DFT results

compound & symmetry & method & ΔH_f [eV per atom] \\
\hline
CdAu₂GeTe₄ & I4̄ & r²SCAN+rVV10 & -0.10 \\
CoSc₂S₄ & Fd3̄m & r²SCAN & -1.69 \\
YNiO(BO₃) & Pnma & r²SCAN+U & -2.71 \\
Cu₃Si₃B₂ & P1 & r²SCAN & 0.07 \\